Computed values

amorphous InGaZnO4, O atom (bonded to 1 In, 1 Ga and 2 Zn; to 1 In, 1 Ga and 1 Zn without the defect; 3.70 Å from the defect) at an O vacancy holding one H (charge +1; as H on metal; the missing O was bonded to 1 In, 1 Ga and 1 Zn; nearest metals In at 1.9 Å, Ga at 2.3 Å, Zn at 2.4 Å, In at 2.8 Å and In at 3.4 Å) by HSE06 on r2SCAN geometries (remark: such values missed their lab check; a learned potential made the glass) -> C_Q(¹⁷O) 3.76 MHz